Calculated properties

crystal; space group; system; theory; remark; result
PdGeS2Se; C2/m, no. 12; +1.5% biaxial strain in the (010) plane; revTPSS; -; m_e* 0.42 m_e
InGa3Al2As2Sb4; P1, no. 1; -; EV93; -; calculated band gap 0.67 eV
Na2Bi2O2SSe; P4mm; -; SevenNet-l3i5+D3(BJ) (machine-learned potential); -; cell volume per atom 18.7 Å3/atom
C5H10F6N2O4Se2; P21/c, no. 14; -; r²SCAN+D3(BJ); -; m_e* 6.19 m_e
Hf2MoSiC4; P3m1; P3m1 order with 20% unlike pairs; HSE06; -; calculated band gap 0.00 eV
Ti6IrBi; Pm-3; at 6 GPa; r2SCAN; -; cell volume per atom 16.3 Å3/atom
PdNSe2F6; Cmmm, no. 65; -; r²SCAN+D3(BJ); -; cell volume per atom 15.5 Å3/atom
Ga2AlN2P; P3m1, no. 156; at 15 GPa; rMS-RPBEl; -; calculated band gap 0.00 eV
Cr3Al4; I4/mmm, no. 139; -2.4% biaxial strain in the (001) plane; SCAN; -; calculated band gap 0.00 eV
Nb4Ga2BC; P312; -; MS0; doubtful: it includes the strain energy of another functional's geometry; total energy with respect to the P-31m-ordered phase 0.139 meV atom⁻¹
In7GaSb8; P-4m2; +0.8% uniaxial strain along [110]; r2SCAN; -; "a-axis length 4.614 Å; unit-cell edge length c 25.96 Å; ρ_calc 5.552 g/cm3; average nearest-neighbor distance ⟨d_NN⟩ 2.813 Å; shortest Ga–X distance (X in the first shell) 2.721 Å; distance from gallium to the furthest atom in its first coordination sphere 2.721 Å"
AgCuHgSnS4; I-4, no. 82; -; WC; doubtful: it includes the strain energy of another functional's geometry; ΔH_f -0.29 eV per atom
Mg2Ta3O8; C2/m, no. 12; on the lattice of Mg2V3O8; WC; doubtful: a missing or small moment may come from starting with too little spin, or none; average DOS within approximately ±0.4 eV of the Fermi level 0.261 states/eV per atom
V4N; Pm-3m; -; SevenNet-0 (machine-learned potential); -; ΔH_f -0.63 eV per atom
In2AlPAs2; Pm, no. 6; -1% uniaxial strain along [001]; r2SCAN; -; m_e* 0.08 m_e
BaVSSe2; Amm2; spins ferromagnetic; PBEsol; -; "a-axis length 5.773 Å; b lattice parameter 6.749 Å; unit-cell edge length c 11.79 Å; ρ_calc 5.472 g/cm3; average nearest-neighbor distance ⟨d_NN⟩ 2.602 Å"
ZrPtS3Se; Pm; -; MN12-SX; -; calculated band gap 1.54 eV
Pb2Mo2NO5; P4/mmm, no. 123; -; PBEsol; -; wavenumber of the lowest-lying optical phonon at the Brillouin zone centre (negative if imaginary) -48.50 1/cm
rock salt aluminium nitride; -; -1.5% uniaxial strain along [001]; TASK; -; direction-averaged hole mass m_h (harmonic mean) 0.589 m_e
Ta3Mo5; P4/mmm; -; LDA+SOC; -; cell volume per atom 15.7 Å3/atom
CaZrNb2O8; I-4m2, no. 119; -; PBEsol; -; "photon energy at which the absorption coefficient reaches 10 μm⁻¹ 4.238 eV; reflectance at 589 nm 15.62 %; index of refraction n for 589 nm light 2.307; extinction coefficient κ (λ = 589 nm) 0.000; index of refraction n for 193 nm light 2.424; extinction coefficient κ (λ = 193 nm) 1.384"
Mg4PbP2As2; P4/mmm, no. 123; -; r2SCAN; -; "a-axis length 4.393 Å; unit-cell edge length c 11.47 Å; ρ_calc 3.875 g/cm3; average nearest-neighbor distance ⟨d_NN⟩ 2.624 Å"
gallium monosulfide; R-3m, no. 166; +2% biaxial strain in the (10-10) plane, other dimensions held; HSE06+D3; -; m_e* 0.23 m_e
plutonium(III) oxyfluoride; P4/nmm, no. 129; -; HSE06; -; cell volume per atom 15.2 Å3/atom
In3ScO6; R-3; -; PBEsol; -; bulk modulus K 161 GPa
Na2YLaTe4; P2/m, no. 10; -; HSE06; -; ΔH_f -1.58 eV per atom
Pb2CdSnS4; Imm2, no. 44; -; r2SCAN; -; calculated band gap 0.00 eV
SrFe2Se6; P-31m, no. 162; at 0.5 GPa; MS0; -; "average DOS within approximately ±0.2 eV of the Fermi level 0.391 states/eV per atom; spin polarization near E_F -26.88 %; maximum site-projected spin moment 1.945 Bohr magnetons"
Sn2Cd2SeTe3; I4/mmm; -; HSE06; -; calculated band gap 0.00 eV
Zr3NbAl2C2; P3m1, no. 156; -; MACE-MPA-0 (machine-learned potential); -; wavenumber of the lowest-lying optical phonon at the Brillouin zone centre (negative if imaginary) 68.48 1/cm
Mn2RhSe4; C2/m, no. 12; spins 120° spiral; PBEsol; -; "maximum site-projected spin moment 2.798 Bohr magnetons; energy relative to the ferromagnetically initialized state 20.37 meV per Mn atom"
Fe6Pd5Ni; Immm, no. 71; -; MACE-MPA-0 (machine-learned potential); -; bulk modulus K 165 GPa